Calculations on a TiN(111)(N-terminated)/ZrO2(001)/TiN(111)(N-terminated) supercell in short circuit, with ZrO2 in the monoclinic P21/c phase (8 cation planes thick, clamped to the polar phase's lattice, twofold axis a along the polar phase's long axis, rock-salt TiN strained to fit the film, abrupt single-domain model, at the narrower of its two interfaces) with r²SCAN+rVV10 (remark: not checked against measurements; the film didn't stay uniform, so its phase and any polarization are only the starting ones; an electrode reconstructed; the film reconstructed here) yield an areal density of Zr(film)–Ti(electrode) contacts of 21.3 per nm², a minimum Zr(film)–Ti(electrode) interatomic distance d_min of 3.05 angstrom and a ⟨d⟩ of Zr(film)–Ti(electrode) contacts of 3.44 angstrom.